| Formula | Symmetry | System | Functional | Remark | Result |
|---|---|---|---|---|---|
| Pd5Sn | C2/m | (100) surface, 4.1 Å film | r²SCAN+SOC | - | density of states within about 0.2 eV of the Fermi level 1.093 states/eV per atom |
| ordered Sr1.5Ca0.5Zn | - | (110) thin film, ~8 Å thick, outermost Ca replaced by Cd | WC | - | density of states within about 0.2 eV of the Fermi level 0.754 states/eV per atom |
| MgZrCo2(110) slab | No. 225 | d_slab = 8.6 Å | PBEsol | - | density of states within about 0.2 eV of the Fermi level 0.735 states/eV per atom |
| Fe11Si | Cmmm | (010) surface, 5.9 Å film | PBEsol | - | density of states within about 0.2 eV of the Fermi level 1.156 states/eV per atom; spin polarisation near the Fermi level -33.32 %; largest spin moment on one atom 2.563 μB |
| SrPtAuAl5 | Imm2 | (100) surface, 8.2 Å film | r2SCAN | doubtful | density of states within about 0.2 eV of the Fermi level 0.484 states/eV per atom |
| LaAuAgGe2(100) slab | No. 119 | d_slab = 6.5 Å | HISS | - | density of states within about 0.2 eV of the Fermi level 0.339 states/eV per atom |
| La3Ir | - | (100) thin film, ≈11-Å-thick layer | PBEsol | - | density of states within about 0.2 eV of the Fermi level 1.322 states/eV per atom |
| BaPdIn(10-10) slab | No. 189 | d_slab = 20.1 Å | r²SCAN+D3(BJ) | - | density of states within about 0.2 eV of the Fermi level 0.514 states/eV per atom |